Simulation summary

With transition-state theory on ωB97M-V//r2SCAN+rVV10, we obtain for the reaction [C4H9S]* + MoO2Cl2 → Cl* + [C4H9S]MoO2Cl at a full inhibitor layer of butanethiol (bound by BuSH + OH* → C4H9S* + H2O; 3.8 per nm²) on OH-terminated monoclinic HfO2(-111) (2.3 terminal and 2.3 bridging OH nm⁻²) (10 Pa gas pressure, 1.31 nm² cell) (remark: not checked against measurements; a higher saddle may lie on the way; in the adsorbed product the ligand only bridges to the surface; its electronic state is in doubt; no saddle was found; the products lie above the transition state; with estimated vibrations) a log10 of the net turnover frequency in s⁻¹ at 250 °C, neglecting competing reactions of 1.3, a log10 of the net turnover frequency in s⁻¹ at 400 °C, neglecting competing reactions of 2.3 and a log10 of the net turnover frequency in s⁻¹ at 550 °C, neglecting competing reactions of 2.8.

Calculations on the reaction Ru(C5H5)(CO)2* + H2 → RuH(CO)2* + CpH on β-Si3N4(0001) with 6.0 OH and 6.0 NH per nm², carrying the product of O-H* + RuCpEt(CO)2 → O-Ru(C5H5)(CO)2* + C2H6 (1.50 nm² periodic slab model) with HSE06-D3(BJ)//r2SCAN+rVV10 (remark: not checked against measurements; the slab has a lower form) yield an energy of the adsorbed products relative to the separated reactants of 0.24 eV, a reaction energy from the separated reactants to the separated products of 1.48 eV, a reaction energy from the separated reactants to the separated products, with the surface annealed of 1.16 eV and a ΔE_des (gaseous product) of 1.24 eV.

Calculations on HfI4 adsorbed on a full inhibitor layer of bis(dimethylamino)dimethylsilane (bound by SiMe2(NMe2)2 → SiC6H17N2* + ½ H2; 1.9 per nm²), less one molecule per cell, on clean ruthenium (0001) surface (1.57 nm² periodic slab model) with r2SCAN+rVV10 (remark: not checked against measurements) yield an energy change on adsorption of the intact molecule (negative if bound) of -4.43 eV.

With rev-vdW-DF2//r2SCAN+rVV10, we obtain for HfCl4 adsorbed on a full inhibitor layer of octylphosphonic acid (bound by OctPO3H2 → PC8H18O3* + ½ H2; 5.4 per nm²), less one molecule per cell, on clean tungsten (110) surface (1.48 nm² periodic slab model) (remark: not checked against measurements; the reference layer relaxed to a lower form) an energy change on adsorption of the intact molecule (negative if bound) of -0.35 eV.

With transition-state theory on optB88-vdW//r2SCAN+rVV10, we obtain for H2 adsorbed on hydroxylated monoclinic ZrO2(-111), with 4.5 bridging OH per nm², carrying the product of Ru(dmbd)(CO)3 → Ru(dmbd)(CO)2* + CO (1.33 nm² periodic slab model) (remark: not checked against measurements) a log10 of the molecular desorption rate constant in s⁻¹ at 150 °C of 12.8.

Calculations on the reaction Ru(chd)(CO)2* + H2 → Ru(chd)(CO)(H2)* + CO on Ru(chd)(CO)2*-decorated amorphous Al2O3 (7.2 OH per nm²), made by Ru(chd)(CO)3 → Ru(chd)(CO)2* + CO (10 Pa gas pressure, 1.11 nm² cell) with transition-state theory on HSE06-D3(BJ)//r2SCAN+rVV10 (remark: not checked against measurements; one patch of a glass that a learned potential made; the ligand could probably leave far faster unaided; the slab has a lower form) yield a log10 of the net turnover frequency in s⁻¹ at 150 °C, neglecting competing reactions of -15.9, a log10 of the net turnover frequency in s⁻¹ at 250 °C, neglecting competing reactions of -11.9, a log10 of the net turnover frequency in s⁻¹ at 350 °C, neglecting competing reactions of -9.1 and a log10 of the net turnover frequency in s⁻¹ at 450 °C, neglecting competing reactions of -7.1.

With rev-vdW-DF2//r2SCAN+rVV10, we obtain for HfCl4 adsorbed on a full inhibitor layer of isopropanol (bound by iPrOH → C3H7O* + ½ H2; 3.4 per nm²), less one molecule per cell, on clean copper (111) surface (1.48 nm² periodic slab model) (remark: not checked against measurements) an energy change on adsorption of the intact molecule (negative if bound) of -0.64 eV.

Calculations on MoCl5 adsorbed on a full inhibitor layer of butanoic acid (bound by nPrCOOH → C4H7O2* + ½ H2; 5.6 per nm²) on pristine (100) surface of TiN (1.78 nm² periodic slab model) with transition-state theory on r2SCAN+rVV10 (remark: not checked against measurements; each molecule is taken to wait as the bound ion; the adsorbed precursor is ionized, so this holds only at about one per cell; with estimated vibrations) yield an Arrhenius activation energy of molecular desorption at 400 °C of 1.67 eV, a lg(A/s⁻¹) for desorption of the undissociated molecule, T = 400 °C of 16.8, a log10 of the molecular desorption rate constant in s⁻¹ at 250 °C of 0.7, a log10 of the molecular desorption rate constant in s⁻¹ at 400 °C of 4.3 and a log10 of the molecular desorption rate constant in s⁻¹ at 550 °C of 6.6.

With optB88-vdW//r2SCAN+rVV10, we obtain for the reaction Ru(tmm)(CO)3 → Ru(tmm)(CO)2* + CO (Ru(tmm)(CO)3 = tricarbonyl(trimethylenemethane)ruthenium) at a full inhibitor layer of (dimethylamino)dimethyl(octyl)silane (bound by SiMe2(nOct)(NMe2) + H* → SiC10H23* + C2H7N; 2.8 per nm²), less one molecule per cell, on amorphous SiO2 with 4.1 OH/nm² (1.45 nm² periodic slab model) (remark: not checked against measurements; one patch of a glass that a learned potential made; the reference layer relaxed to a lower form; the slab has a lower form) an energy of the adsorbed products relative to the separated reactants of 0.60 eV.

Calculations on the reaction Ru(EtCp)* + H2 → RuH(EtCp)* + H* (with that H on an atom that held the fragment) on amorphous WO3 with 4.1 OH per nm² (a model of tungsten's native oxide), carrying the product of O-H* + Ru(EtCp)(NC4H4) → O-Ru(EtCp)* + pyrrole (10 Pa gas pressure, 1.46 nm² cell) with transition-state theory on HSE06-D3(BJ)//r2SCAN+rVV10 (remark: not checked against measurements; includes a rearrangement of the surface; one patch of a glass that a learned potential made; the product can fall back, so it assumes a further step that takes 1 s; the reference surface relaxed to a lower form) yield a log10 of the net turnover frequency in s⁻¹ at 150 °C, neglecting competing reactions of -14.8, a log10 of the net turnover frequency in s⁻¹ at 250 °C, neglecting competing reactions of -13.9, a log10 of the net turnover frequency in s⁻¹ at 350 °C, neglecting competing reactions of -13.4 and a log10 of the net turnover frequency in s⁻¹ at 450 °C, neglecting competing reactions of -12.9.

With rev-vdW-DF2//r2SCAN+rVV10, we obtain for the reaction MoCl5 → MoCl4* + Cl* at a full inhibitor layer of bis(dimethylamino)dimethylsilane (bound by SiMe2(NMe2)2 → SiC4H12N* + C2H6N*; 1.3 per nm²) on clean (001) surface of C54-TiSi2 (1.57 nm² periodic slab model) (remark: not checked against measurements; other bonds change too; the inhibitors move aside, over an unknown barrier; the slab has a lower form) an energy of the adsorbed products relative to the separated reactants of -5.16 eV.

With transition-state theory on ωB97M-V//r2SCAN+rVV10, we obtain for the reaction MoF5* + H2 → MoHF4* + HF on a-MoO3 (4.1 OH nm⁻²), modelling the native oxide of molybdenum, bearing the surface product of O-H* + MoF6 → O-MoF5* + HF (10 Pa gas pressure, 1.46 nm² cell) (remark: not checked against measurements; from a constrained structure, not a true saddle; one patch of a glass that a learned potential made; the precursor's own reaction is doubtful; with estimated vibrations) a log10 of the net turnover frequency in s⁻¹ at 150 °C, neglecting competing reactions of -14.6, a log10 of the net turnover frequency in s⁻¹ at 250 °C, neglecting competing reactions of -11.1, a log10 of the net turnover frequency in s⁻¹ at 350 °C, neglecting competing reactions of -8.6 and a log10 of the net turnover frequency in s⁻¹ at 450 °C, neglecting competing reactions of -6.9.

With RPBE//r2SCAN+rVV10, we obtain for the reaction Ru(EtCp)2 → C14H17Ru* + H* (by C-H scission; Ru(EtCp)2 = bis(ethylcyclopentadienyl)ruthenium) on NiSi(010) without adsorbates, in the Pnma convention that takes b as the shortest axis (1.13 nm² periodic slab model) (remark: r2SCAN+rVV10 missed its lab check on barriers; a higher saddle may lie on the way; crowded by its periodic images; the slab has a lower form) a transition-state energy referenced to the reactants at infinite separation of 1.46 eV.

Calculations on the reaction Cl* + MoOCl4 → MoOCl5* (bound by one of its O in the place of that Cl) on Si(100)-(2×1), with one Cl on each dimer atom (1.18 nm² cell) with optB88-vdW//r2SCAN+rVV10 (remark: not checked against measurements) yield an energy of the adsorbed products relative to the separated reactants of -0.25 eV.

With transition-state theory on r2SCAN+rVV10, we obtain for tetrakis(dimethylamido)hafnium adsorbed on a full inhibitor layer of butanethiol (bound by BuSH → C4H9S* + H*; 3.6 per nm²), less one molecule per cell, on clean CoSi2(111) terminated by a Si-Co-Si trilayer (1.10 nm² periodic slab model) (remark: not checked against measurements; with estimated vibrations) an Arrhenius activation energy of molecular desorption at 250 °C of 0.96 eV, a lg(A/s⁻¹) for desorption of the undissociated molecule, T = 250 °C of 19.1, a log10 of the molecular desorption rate constant in s⁻¹ at 150 °C of 7.6, a log10 of the molecular desorption rate constant in s⁻¹ at 250 °C of 9.9 and a log10 of the molecular desorption rate constant in s⁻¹ at 350 °C of 11.3.